Task: estimate the HSE06 on r²SCAN geometries result for a Ga atom (bonded to 5 O; 3.34 Å from the defect) at an O vacancy holding one H (charge +1; as H on metal; the missing O was bonded to 3 Ga; nearest metals Ga at 1.6 Å, Ga at 2.0 Å, Ga at 3.0 Å, Ga at 3.1 Å and Zn at 3.3 Å) in amorphous Ga-Zn oxide (Ga:Zn = 5:1) (remark: such values missed their lab check; a learned potential made the glass; includes a lasting rearrangement of the glass).
Answer: quadrupole interaction constant C_Q of the ⁷¹Ga nucleus -18.1 MHz